Calculated properties

- NiNbSe2 in P63/mmc: PBE bulk modulus 123 GPa
- BaHfN2 in P4/nmm, no. 129: r²SCAN bulk modulus 112 GPa
- OsSbAs in P2_1/c, no. 14: r²SCAN bulk modulus 156 GPa
- Ni2Pd4As3 in Amm2, no. 38: r²SCAN bulk modulus 155 GPa